First-principles data

reaction TiI4* + Al* → TiI3* + AlI* on Al-terminated γ-TiAl(110) by rev-vdW-DF2 (remark: DFT didn't follow the whole path) -> Ti-I bond length in the transition state (breaking bond) 2.68 angstrom, d(I–Al) at the transition state for the incipient bond 4.38 angstrom, magnitude of the imaginary frequency at the transition state in the rigid-slab approximation 20 cm-1, q<sub>Bader</sub>(ads) at the TS -1.06 e, change in forward activation energy on including zero-point energy -0.01 eV
iodine transfer to the surface (TiI4* → TiI3* + I*) on Si-terminated C54-TiSi2(111) with an initial Ti adatom density of 17.6 nm⁻², 1.36 nm² surface supercell by rev-vdW-DF2 -> Ti-I bond length in the transition state (breaking bond) 3.94 angstrom, magnitude of the imaginary frequency at the transition state in the rigid-slab approximation 26 cm-1, change in forward activation energy on including zero-point energy -0.01 eV
decomposition of chemisorbed or physisorbed Ti(NH<sub>3</sub>)I<sub>3</sub> to surface-bound Ti(NH<sub>3</sub>)I<sub>2</sub> and I on N/Ti-terminated TiN(100) by rev-vdW-DF2 -> Ti-I bond length in the transition state (breaking bond) 4.07 angstrom, magnitude of the imaginary frequency at the transition state in the rigid-slab approximation 24 cm-1, q<sub>Bader</sub>(ads) at the TS -0.36 e, change in forward activation energy on including zero-point energy -0.01 eV
AlH(CH3)2* + TiI4* → AlH(CH3)2I* + TiI3* on Al3Ti(110) (Al termination) by rev-vdW-DF2 -> Ti-I bond length in the transition state (breaking bond) 3.84 angstrom, d(Al–I) at the transition state for the incipient bond 3.15 angstrom, magnitude of the imaginary frequency at the transition state in the rigid-slab approximation 21 cm-1, q<sub>Bader</sub>(ads) at the TS -1.79 e, change in forward activation energy on including zero-point energy -0.02 eV